Simulation summary

PBEsol predicts that YPdAl$_2$ (Cmcm) has a DOS near E$_F$ (about ±0.2 eV) of 0.493 states/eV per atom, a polycrystalline shear modulus in the Voigt-Reuss-Hill approximation of 51.83 GPa, a Young's modulus (Voigt–Reuss–Hill average) of 132.5 GPa, a Poisson's ratio (Voigt–Reuss–Hill average) of 0.278, an aggregate compressional wave velocity V$_P$ of 5.501 km s⁻¹ and a S-wave velocity of the polycrystalline material of 3.050 km s⁻¹. r2SCAN predicts that SrZn$_2$Ge$_2$ (C2/m) has a DOS near E$_F$ (about ±0.2 eV) of 0.111 states/eV per atom and a ρ$_{0λ}$ averaged over transport directions of 94.86 10⁻¹⁶ Ω m². PBEsol+SOC predicts that Y3CoZn2 (P4/mmm) has a DOS near E$_F$ (about ±0.2 eV) of 0.807 states/eV per atom, a maximum local spin moment of 0.802 μ_B and a maximum absolute local orbital moment of 0.058 μ_B. r2SCAN gives Au$_3$Pd (P6$_3$/mmc) a DOS near E$_F$ (about ±0.2 eV) of 0.297 states/eV per atom.